Calculated properties

Calculations on HgP2 (space group P63/mmc) with r²SCAN yield a holes' distance to the next band at their edge of 0.72 eV.
With r²SCAN, we obtain for Bi2Mg2Te5 (space group P-3m1) a holes' distance to the next band at their edge of 0.84 eV.
Calculations on BaCu2SnS4 (space group P3121) with a calculation of effective masses (r²SCAN on HSE06's structure, without spin-orbit coupling) yield a holes' distance to the next band at their edge of 0.06 eV.
With a calculation of effective masses (r²SCAN on HSE06's structure, without spin-orbit coupling), we obtain for Mg2InAsN4 (space group Pmn21) a holes' distance to the next band at their edge of 0.29 eV.
Calculations on InAl2N3 (space group Cmc21) with a calculation of effective masses (r²SCAN on HSE06's structure, without spin-orbit coupling) yield a holes' distance to the next band at their edge of 0.07 eV.
Calculations on Bi2In4Te9 (space group P21/m) with a calculation of effective masses (r²SCAN on HSE06+D3's structure, without spin-orbit coupling) yield a holes' distance to the next band at their edge of 0.22 eV.
Calculations on Sr2Bi2Te5 (space group P-3m1) with r²SCAN yield a holes' distance to the next band at their edge of 0.79 eV.
Calculations on Li2CdSnS4 (space group Pmn21) with a calculation of effective masses (r²SCAN on HSE06+D3's structure, without spin-orbit coupling) yield a holes' distance to the next band at their edge of 0.00 eV.